First-principles data

amorphous In44Zn29Ga27 oxide; r²SCAN with HSE06's shift (remark: a learned potential made the glass); refractive index at 633 nm 2.054
melt-quenched amorphous GaInAlSnOx (Ga:In:Al:Sn = 51:30:11:8); r²SCAN with HSE06's shift (remark: a learned potential made the glass); refractive index at 633 nm 1.958